First-principles data

- AgMgZn₂ [Cmmm]: HSE06 (remark: doubtful: it includes the strain energy of another functional's geometry) formation enthalpy -0.03 eV per atom
- CdP₂Pb [I-42d]: PBEsol single-crystal elastic constant C44 34.38 GPa, VRH Poisson's ratio 0.308, polycrystalline longitudinal sound velocity 3.887 km/s, polycrystalline shear wave velocity 2.046 km/s, elastic Debye temperature θD 228.5 K
- GeNaP [P6₃mc]: PET-OMat-S (machine-learned potential) (remark: without LO-TO splitting) highest optical phonon frequency at Γ 368 cm⁻¹
- SrLaPd2As2 [C2/m]: HSE06 calculated band gap Eg 0.00 eV
- Hg₃MgS₃Se [R3m]: PBEsol (remark: doubtful) lattice contribution to the c-axis thermal conductivity at room temperature 0.514 W/m·K
- IrRuSc₂ [Cmmm]: HSE06 density of states N(E) averaged over approximately EF ± 0.4 eV 0.366 states/eV per atom
- AgAuC₂Ir₂Lu₄ [I4/mmm], +1.12% shear strain between [100] and [001]: HSE06 calculated band gap Eg 0.00 eV
- AlAs₄B₃ [R3m], at 10 GPa: MN15-L (remark: doubtful: the gap is so narrow that the bands may be crossed or inverted) calculated Eg^dir 1.747 eV
- Ag₂Al₃Ni [P4/mmm]: r2SCAN formation enthalpy -0.22 eV per atom
- AuH₂Ti₂ [I4/mmm]: r2SCAN+rVV10 V/N 10.8 Å³ per atom
- NiPTe [P3m1]: BEEF-vdW formation enthalpy -0.05 eV per atom
- Be₅Ti [P6/mmm], on the lattice of Be5Zr: rMS-RPBEl density of states N(E) averaged over approximately EF ± 0.2 eV 0.346 states/eV per atom